When AuCu3-type YbPd<sub>3</sub> is calculated with DFT (r2SCAN), the electronic DOS at the Fermi energy is 1.72 per eV per atom.
When Ga4 In7 Sr3 [C2/m] is calculated with DFT (r2SCAN), the electronic DOS at the Fermi energy is 0.34 per eV per atom.
We ran r2SCAN+rVV10 on Ba3 Pd2 Sb4 [C2/m] and found that its electronic DOS at the Fermi energy is 0.39 per eV per atom.
When In4 Pd5 Sc1 [P4/mmm] is calculated with DFT (r2SCAN), the electronic DOS at the Fermi energy is 0.37 per eV per atom.
When Al1 La2 Se1 [Cmcm] is calculated with r2SCAN+rVV10, the electronic DOS at the Fermi energy is 0.59 per eV per atom.
We ran DFT (r2SCAN) on YMg2Al [F-43m] and found that its electronic DOS at the Fermi energy is 0.25 per eV per atom.
When Ru1 Y1 Zr2 [Immm] is calculated with DFT (r2SCAN), the electronic DOS at the Fermi energy is 0.64 per eV per atom.
When Cu1 Ni1 Ti1 Zn1 [F-43m] is calculated with DFT (r2SCAN), the electronic DOS at the Fermi energy is 0.78 per eV per atom.
We ran DFT (r2SCAN) on Ba3YHf2O9 [P-3m1] and found that its electronic DOS at the Fermi energy is 0.40 per eV per atom.
When C4 Pt1 Ti6 [Cmcm] is calculated with DFT (r2SCAN), the electronic DOS at the Fermi energy is 0.33 per eV per atom.
When Ga1 Sb2 Zr5 [I4/mcm] is calculated with DFT (r2SCAN), the electronic DOS at the Fermi energy is 0.52 per eV per atom.
We ran r2SCAN+rVV10 on N2 Ra2 Sr1 [P-3m1] and found that its electronic DOS at the Fermi energy is 0.056 per eV per atom.
We ran DFT (r2SCAN) on Mn1 Ti1 V1 W1 [F-43m] and found that its electronic DOS at the Fermi energy is 0.67 per eV per atom.
We ran DFT (r2SCAN) on In3 Pd1 Pt2 Sc3 [P-62m] and found that its electronic DOS at the Fermi energy is 0.64 per eV per atom.
When Ge1 Ir1 Tb1 [Pnma] is calculated with DFT (r2SCAN), the electronic DOS at the Fermi energy is 0.34 per eV per atom.
When Y3ZrFe8 [R3m] is calculated with DFT (r2SCAN), the electronic DOS at the Fermi energy is 0.61 per eV per atom.
We ran DFT (r2SCAN) on Mn4Pd5Cu [Pmmm] and found that its electronic DOS at the Fermi energy is 0.17 per eV per atom.
We ran DFT (r2SCAN) on Mn1 Pd9 V2 [P4/mmm] and found that its electronic DOS at the Fermi energy is 0.71 per eV per atom.
When Y2Pt3Ge [R-3m] is calculated with DFT (r2SCAN), the electronic DOS at the Fermi energy is 0.33 per eV per atom.
When Al1 Si1 Ta1 [Fdd2] is calculated with DFT (r2SCAN), the electronic DOS at the Fermi energy is 0.29 per eV per atom.
We ran DFT (r2SCAN) on Pd1 Ru5 Zr6 [Immm] and found that its electronic DOS at the Fermi energy is 0.66 per eV per atom.
We ran DFT (r2SCAN) on Cu3 Sn1 [P6<sub>3</sub>/mmc] and found that its electronic DOS at the Fermi energy is 0.25 per eV per atom.
We ran DFT (r2SCAN) on Ba1 Ga1 Ge1 Ir2 [P4/nmm] and found that its electronic DOS at the Fermi energy is 0.35 per eV per atom.
When Ga3 In1 Mg4 [P4/mmm] is calculated with DFT (r2SCAN), the electronic DOS at the Fermi energy is 0.29 per eV per atom.